formula, space group, system, method, remark, result
Nb1 O10 P2 Ta1, No. 38, -, HISS, -, min. optical phonon freq. at Γ (imag. as negative) 56.74 cm⁻¹
Cl6 In2 La1 Na1, No. 146, -, r2SCAN, doubtful, effective mass of electrons 7.30 m_e
C1 Li1 Ni1 Rh2, No. 123, -, WC, -, mean density of states in a window of roughly ±0.2 eV centred on EF 0.841 states/eV per atom
In3 N7 Sc4, No. 160, -, PBEsol, without LO-TO splitting, maximum zone-center phonon frequency (no LO-TO splitting) 624 cm⁻¹
KLiCu2Br4, I222, -1% uniaxial strain along [010], PBEsol, -, atomic volume 26.7 Å³/atom
Al2 Sc3 Zn1, No. 123, -, LDA, without LO-TO splitting, maximum zone-center phonon frequency (no LO-TO splitting) 296 cm⁻¹
C40 VSi2, -, -1.2% axial strain in the [11-20] direction, CHGNet 0.3.0 (machine-learned potential), -, E_strain 0.414 meV per atom; uniaxial stress σ (positive in tension) -0.933 GPa
Co1 Fe1 Si1 Ti1, No. 216, biaxially strained by +0.75% in the (001) plane, vdW-DF, -, mean density of states in a window of roughly ±0.2 eV centred on EF 0.493 states/eV per atom; mean magnitude of the group velocity on the Fermi surface 2.181 10⁵ m/s; spin polarisation near the Fermi level 98.70 %; largest local spin magnetic moment μ_spin 0.596 Bohr magnetons